Simulation summary

r2SCAN meta-GGA run on Ca2ScO3 (Immm) finished: lattice constant a = 3.272 Å, lattice constant b = 4.665 Å, lattice constant c = 9.931 Å, density = 3.793 g/cm³, mean distance to the nearest neighbour = 2.280 Å, shortest distance between two atoms = 2.225 Å
r2SCAN meta-GGA run on Sr2RhPd3In4 (C222), substitutional Hg on the In site (site 2 of 3), substituted fraction x = 1/12 finished: density of states within about 0.4 eV of the Fermi level = 0.484 states/eV per atom
PBEsol+DMFT run on MnCuGa (P-62m), Cd substituting for Ga, 1 in 9 finished: largest lasting moment of a d shell in the paramagnet = 3.224 μB, largest instantaneous moment of a d shell = 3.431 μB
DFT (PBEsol) run on Ba2ZnAgPb2 (C2/m) finished: formation energy = -0.40 eV/atom
N12 run on ordered Zr0.5Hf0.5O2 (I41/a) finished: shear modulus (Hill average) = 64.15 GPa, Young's modulus (Hill average) = 173.9 GPa, elastic constant C11 = 488.1 GPa, elastic constant C12 = 139.9 GPa, elastic constant C13 = 71.15 GPa, elastic constant C33 = 319.2 GPa
HSE06 hybrid DFT run on Cd3HgSeTe3 (P3m1), Sb substituting for Te (next to 4 Cd), 1 in 12 (remark: doubtful: it includes the strain energy of another functional's geometry) finished: substitution energy = 1.93 eV
PET-OMat-S (machine-learned potential) run on Zn3Se2Te (P63mc) finished: elastic constant C44 = 19.56 GPa, Poisson's ratio (Hill average) = 0.298
HISS run on Ta5Pt (100) surface (C2/m), 19.3 Å thick film finished: calculated band gap = 0.00 eV
r2SCAN meta-GGA run on Pd3Au4Cu (C2/m), neutral Au monovacancy (next to 4 Au, 3 Cu and 5 Pd), supercell size: 32 atoms (remark: doubtful: the average over energy may be far from the value at the Fermi level itself, and can even change the other way) finished: density of states within about 0.4 eV of the Fermi level = 0.535 states/eV per atom
r²SCAN+rVV10 run on inverse spinel NFO (Imma) finished: largest spin moment on one atom = 4.101 μB [expt.: NiFe2O4 (inverse spinel, Fd-3m): ordered moment = 4.73 μB (for Fe, octahedral B site, neutron diffraction)]
HISS+SOC run on caesium hexafluorotitanate (110) surface (Fm-3m), 9.5 Å thick film finished: ionization potential = 10.62 eV
DD-RSH-CAM run on PbFCl-type zirconium oxysulfide, neutral Zr monovacancy, supercell size: 24 atoms (remark: doubtful) finished: net spin moment of the cell = 0.500 μB, largest spin moment on one atom = 0.461 μB
r2SCAN meta-GGA run on Sr5InGe2 (Fmmm), neutral In monovacancy, supercell size: 32 atoms finished: density of states within about 0.4 eV of the Fermi level = 0.627 states/eV per atom
r2SCAN meta-GGA run on V5Re6Si (Cmmm) finished: density of states within about 0.4 eV of the Fermi level = 0.426 states/eV per atom
HSEsol run on In2GaAlSb4 (P-4m2), substitutional Tl on the In site (site 2 of 3), substituted fraction x = 1/8 finished: calculated widest gap near the Fermi level = 0.714 eV, calculated gap between filled and empty levels = 0.714 eV
mTASK run on PdTl2Br2Cl4 (100) surface (I4/mmm), 10.4 Å thick film finished: calculated smallest direct gap = 1.727 eV
HSE06 hybrid DFT run on Zr4MoIn3 (P4/mmm), substitutional Ta on the Zr site (13-fold site), substituted fraction x = 1/16 finished: density of states within about 0.4 eV of the Fermi level = 0.493 states/eV per atom
r2SCAN meta-GGA run on Ba2Zn3In2 (C2/m), substitutional Ga on the Zn site (4-fold site), substituted fraction x = 1/12 finished: substitution energy = -0.50 eV
HSE06 hybrid DFT run on TaW2Mo (110) surface (Fm-3m), 4.5 Å thick film finished: calculated band gap = 0.00 eV
DFT (PBEsol) run on CaYCu2Ga4 (Amm2) finished: density of states within about 0.2 eV of the Fermi level = 0.291 states/eV per atom, shear modulus (Hill average) = 52.21 GPa, Young's modulus (Hill average) = 129.5 GPa, Poisson's ratio (Hill average) = 0.240, longitudinal speed of sound in a polycrystal = 4.880 km/s, transverse speed of sound in a polycrystal = 2.853 km/s
DFT-LDA run on La3InGe (Fmmm), (110) surface, 11.6 Å film finished: work function = 3.26 eV
optB88-vdW run on ZrPt2S2Se4 (Cm), nanosheet, 2 ML (remark: doubtful) finished: ionization potential = 5.76 eV
r²SCAN+SOC run on V6WSi (Pm-3), substitutional Mo on the vanadium site, substituted fraction x = 1/24 finished: substitution energy = 0.04 eV
HSE06 hybrid DFT run on KTlTe2 (I4/mcm), Pb substituting for Tl, 1 in 8 (remark: doubtful) finished: net spin moment of the cell = 1 μB
DFT (PBEsol) run on Mg3Nb6O11 (P-3m1), substitutional Er on the Mg site (4-fold site), substituted fraction x = 1/6 (remark: doubtful) finished: net spin moment of the cell = 2.438 μB, largest spin moment on one atom = 2.532 μB
r²SCAN+rVV10 run on BaAuNiSn2 (100) surface (P4/nmm), 9.4 Å thick film (remark: doubtful) finished: density of states within about 0.2 eV of the Fermi level = 0.703 states/eV per atom
DFT (PBEsol) run on Pd5Ag (010) surface (Cmmm), 5.9 Å thick film finished: surface energy = 1.91 J/m2
TASK run on YIrSi (010) surface (Pnma), 8.4 Å thick film finished: work function = 3.21 eV
vdW-DF2 run on Pt3SeS5, nanosheet (remark: doubtful) finished: electron affinity = 4.72 eV
r2SCAN meta-GGA run on Mg3Y2Au4, (10-10)-cut slab, thickness t ≈ 8 Å (ordered-cell indices), Cu substitution at the outermost Au sites finished: density of states within about 0.2 eV of the Fermi level = 0.484 states/eV per atom
DFT (PBEsol) run on In2Al2As2PSb (Cm) finished: volume = 26.0 Å³/atom
GW (G0W0 from r²SCAN) run on InAlSbAs (P3m1) finished: calculated smallest direct gap = 0.721 eV